crystal & system & functional & remark & result \\
\hline
Si(100)-(2×1):H with one H on each dimer atom & etch step (*Si)2(*SiH)SiH + HF(g) + H2O(g) → (*Si)(*SiH)SiHF + *SiH + H2O(g) (HF breaking the Si-Si back bond, with H2O as the proton's relay), cell area 1.18 nm² & transition-state theory on HSE06-D3(BJ)//r²SCAN+rVV10 & r2SCAN+rVV10 missed its lab check on barriers & log10 k (k in s⁻¹) at 25 °C, starting from the adsorbed state -13.8; log10 k (k in s⁻¹) at 250 °C, starting from the adsorbed state -3.2; log10 k (k in s⁻¹) at 600 °C, starting from the adsorbed state 2.3 \\
gaseous HfO(OH)2 & name: dihydroxooxohafnium & ωB97M-V without VV10//ωB97X-D3(BJ) & not checked against measurements & mean static electronic polarizability ⟨α⟩ 7.09 Å^3 \\